Q: What does DFT (PBEsol) give for Au substituting for Ag in SrScAg2 [P4/mmm] (1 in 16)?
A: The substitution energy is -1.1 eV.

Q: What does DFT (PBEsol) give for Al$_2$AuZr$_2$ [P4/mbm] (remark: without LO-TO splitting)?
A: The highest optical phonon frequency at Γ is 405 1/cm.

Q: What does HSE06 hybrid DFT give for substitutional lead on the bismuth site (PbBi) in BiPd$_4$Pt [C2/m] (site fraction 1/6)?
A: The electronic DOS in a window of about ±0.4 eV centered on the Fermi energy is 0.506 states/eV per atom.

Task: estimate the HSE12s result for a slab cut parallel to the (001) plane of Al$_2$Ni$_2$Co (thickness: approx. 7 Å, indexing: ordered cell).
Answer: calculated band gap 0.0 eV

Task: estimate the DFT (PBEsol) result for Bi3AsS6 [Cmc21].
Answer: heat of formation -0.3 eV/atom

Q: What does optPBE-vdW give for the (100) CuBaAs surface [I4$_1$md] (film 4.4 angstroms in thickness) (remark: doubtful: it includes the strain energy of another functional's geometry)?
A: The E$_{surf}$ is 0.8 J m-2.

Task: estimate the LDA (VWN) result for Bi$_2$Te$_2$O [C2/m].
Answer: calculated band gap 0.2 eV

Task: estimate the DFT (PBEsol) result for the (100) surface of HfPt8 [I4/mmm] (4.2 Å film).
Answer: E$_{surf}$ 2.5 J m-2

Q: What does vdW-DF-C09 give for the (100) HgAg$_2$GeSe$_4$ surface [I$\bar{4}$2m] (film 11.8 angstroms in thickness)?
A: The calculated band gap is 0.7 eV.

Q: What does SevenNet-0 (machine-learned potential) give for substitutional sodium on the iridium site (NaIr) in rutile iridium dioxide (site fraction 1/8)?
A: The substitution energy is -0.7 eV.

Q: What does HSEsol give for Ga$_4$NiPd$_3$ [R3]?
A: The electronic DOS in a window of about ±0.4 eV centered on the Fermi energy is 0.250 states/eV per atom.

Task: estimate the MACE-MPA-0 (machine-learned potential) result for Sb substituting for Ti (site 2 of 2) in BaTiO3 [C2221] (1 in 6).
Answer: substitution energy 5.4 eV

Q: What does BLYP give for HfZr2ZnP [Cmc21] (remark: doubtful: it includes the strain energy of another functional's geometry)?
A: The heat of formation is -0.6 eV/atom.

Task: estimate the HSE06 hybrid DFT result for cotunnite hafnium dioxide.
Answer: calculated largest E$_g$ near the Fermi energy 5.011 eV and calculated energy gap between occupied and unoccupied states 5.011 eV
In the lab, HfO2 (phase not stated) shows a band gap of 5.68 eV (approximate value).

Q: What does DFT (PBEsol) give for Au4Ag4GaSn15 [P1]?
A: The cell length a is 9.125 Å, the b-axis length is 9.357 Å and the lattice constant c is 9.374 Å.

Q: What does HSE06 hybrid DFT give for the (11$\bar{2}$0) NiSrH$_6$ surface [R$\bar{3}$m] (film 4.7 angstroms in thickness)?
A: The slab thickness between the outermost nuclei is 4.361 Å and the minimum nearest-neighbour distance is 1.469 Å.

Q: What does r2SCAN meta-GGA give for Ag$_2$Cu$_2$PdNi$_7$ [P1] (remark: doubtful: it includes the strain energy of another functional's geometry)?
A: The heat of formation is 0.2 eV/atom.

Q: What does r2SCAN meta-GGA give for InAl$_2$Cu$_2$Ni$_2$ [Amm2]?
A: The heat of formation is -0.2 eV/atom.

Q: What does r2SCAN+rVV10 give for Ge2Si5C5 [P3m1]?
A: The electronic DOS in a window of about ±0.4 eV centered on the Fermi energy is 0.100 states/eV per atom.

Task: estimate the DFT-LDA result for the (010) SnGa$_3$Pd surface [P2$_1$/m] (film 7.8 angstroms in thickness).
Answer: electronic DOS in a window of about ±0.2 eV centered on the Fermi energy 0.307 states/eV per atom

Task: estimate the MGGAC result for substitutional carbon on the arsenic site (CAs) in PdBaAsO$_5$ [C2/c] (site fraction 1/4) (remark: doubtful: the moment doesn't fit the electron count, so bands are partly filled on this k-mesh).
Answer: cell spin magnetic moment 1.664 μB and largest local spin magnetic moment μ$_{spin}$ 0.445 μB

Q: What does SCAN+rVV10 give for Sn2SeTe [Pmc21]?
A: The heat of formation is -0.3 eV/atom.

Task: estimate the optB88-vdW result for a neutral lithium vacancy (VLi) in HgLi$_2$Br$_4$ [P$\bar{4}$2m] (28 atoms/cell).
Answer: cell spin magnetic moment 0.998 μB and largest local spin magnetic moment μ$_{spin}$ 0.193 μB

Task: estimate the PBEsol+SOC result for the (110) Ni$_4$PtFeMn$_4$ surface [P4/m] (film 4.7 angstroms in thickness).
Answer: electronic DOS in a window of about ±0.2 eV centered on the Fermi energy 0.611 states/eV per atom, largest local spin magnetic moment μ$_{spin}$ 3.878 μB and maximum absolute m$_{orb}$ over all atomic sites 0.052 μB